{"formula": "Ru(0001), with a quarter layer of O in hcp hollows (2×2)", "case": "surface O atom (bonded to 2 Ru, and to Ti of the adsorbate; 0.4 Å above the adsorbate-free surface's top heavy atom) beside intact adsorbed TiF4, coverage 0.99 per nm²", "xc": "r²SCAN+rVV10", "remark": "a bond of the surface opens", "shortest bond length O-Ru [Å]": 2.06, "longest bond length O-Ru [Å]": 2.19, "bond length O-Ti (to the adsorbate) [Å]": 1.87}